r2SCAN+DMFT at 600 K with a fixed double counting predicts that intermetallic FePd<sub>6</sub> [No. 12] (remark: with mostly assumed scattering) has a paramagnetic-state power factor at 600 K from dynamical mean-field theory of 4.9 μW/(cm K²) and an electronic thermal conductivity κ<sub>e</sub> in the paramagnetic state at 600 K from DMFT of 25.6 W/(m·K).
r2SCAN+DMFT at 600 K with a fixed double counting gives zirconium cobalt germanide (ZrCo<sub>3</sub>Ge<sub>2</sub>) [No. 12] (remark: with mostly assumed scattering) a paramagnetic-state power factor at 600 K from dynamical mean-field theory of 0.0 μW/(cm K²) and an electronic thermal conductivity κ<sub>e</sub> in the paramagnetic state at 600 K from DMFT of 10.1 W/(m·K).
r2SCAN+DMFT at 600 K with a fixed double counting predicts that Zr<sub>6</sub>MnCo<sub>12</sub>ZnAl<sub>6</sub> [No. 148] (double counting: fixed, bands: r2scan, kelvin: 600) (remark: with mostly assumed scattering) has a paramagnetic-state power factor at 600 K from dynamical mean-field theory of 0.5 μW/(cm K²) and an electronic thermal conductivity κ<sub>e</sub> in the paramagnetic state at 600 K from DMFT of 5.2 W/(m·K).
r2SCAN+DMFT at 600 K predicts that Ba<sub>4</sub>ScCrW<sub>2</sub>O<sub>12</sub> [No. 166] (double counting: following, bands: r2scan, kelvin: 600) (remark: with mostly assumed scattering) has a paramagnetic-state power factor at 600 K from dynamical mean-field theory of 2.6 μW/(cm K²) and an electronic thermal conductivity κ<sub>e</sub> in the paramagnetic state at 600 K from DMFT of 4.7 W/(m·K).
r2SCAN+DMFT at 600 K with a fixed double counting predicts that intermetallic DyMnNi<sub>4</sub> [No. 216] (double counting: fixed, bands: r2scan, kelvin: 600) (remark: with mostly assumed scattering) has a paramagnetic-state power factor at 600 K from dynamical mean-field theory of 5.6 μW/(cm K²) and an electronic thermal conductivity κ<sub>e</sub> in the paramagnetic state at 600 K from DMFT of 15.8 W/(m·K).
r2SCAN+DMFT at 600 K predicts that KBa<sub>2</sub>CrNbReO<sub>9</sub> [No. 156] (double counting: following, bands: r2scan, kelvin: 600) (remark: sensitive to the assumed scattering) has a paramagnetic-state power factor at 600 K from dynamical mean-field theory of 2.6 μW/(cm K²).
r2SCAN+DMFT at 600 K with a fixed double counting predicts that C14 MgCo<sub>2</sub> [No. 194] (double counting: fixed, bands: r2scan, kelvin: 600) (remark: with mostly assumed scattering) has a paramagnetic-state power factor at 600 K from dynamical mean-field theory of 0.1 μW/(cm K²) and an electronic thermal conductivity κ<sub>e</sub> in the paramagnetic state at 600 K from DMFT of 22.8 W/(m·K).
r2SCAN+DMFT at 600 K predicts that LiBa<sub>4</sub>CrRe<sub>2</sub>O<sub>12</sub> [No. 166] (double counting: following, bands: r2scan, kelvin: 600) (remark: with mostly assumed scattering) has a paramagnetic-state power factor at 600 K from dynamical mean-field theory of 2.3 μW/(cm K²) and an electronic thermal conductivity κ<sub>e</sub> in the paramagnetic state at 600 K from DMFT of 3.6 W/(m·K).
r2SCAN+DMFT at 600 K with a fixed double counting predicts that TiTa<sub>6</sub>MnFe<sub>8</sub>Sb<sub>8</sub> [No. 216] (double counting: fixed, bands: r2scan, kelvin: 600) (remark: with mostly assumed scattering) has a paramagnetic-state power factor at 600 K from dynamical mean-field theory of 23.6 μW/(cm K²) and an electronic thermal conductivity κ<sub>e</sub> in the paramagnetic state at 600 K from DMFT of 2.0 W/(m·K).
r2SCAN+DMFT at 600 K with a fixed double counting predicts that intermetallic Ti<sub>6</sub>Fe<sub>7</sub> [No. 148] (double counting: fixed, bands: r2scan, kelvin: 600) (remark: with mostly assumed scattering) has a paramagnetic-state power factor at 600 K from dynamical mean-field theory of 2.3 μW/(cm K²) and an electronic thermal conductivity κ<sub>e</sub> in the paramagnetic state at 600 K from DMFT of 14.5 W/(m·K).
r2SCAN+DMFT at 600 K with a fixed double counting gives MnGe<sub>5</sub>Te<sub>6</sub>Se [No. 160] (double counting: fixed, bands: r2scan, kelvin: 600) (remark: with mostly assumed scattering) a paramagnetic-state power factor at 600 K from dynamical mean-field theory of 3.9 μW/(cm K²) and an electronic thermal conductivity κ<sub>e</sub> in the paramagnetic state at 600 K from DMFT of 7.8 W/(m·K).
r2SCAN+DMFT at 600 K with a fixed double counting predicts that HoCoSb [F-43m] (double counting: fixed, bands: r2scan, kelvin: 600) (remark: with mostly assumed scattering) has a paramagnetic-state power factor at 600 K from dynamical mean-field theory of 1.1 μW/(cm K²).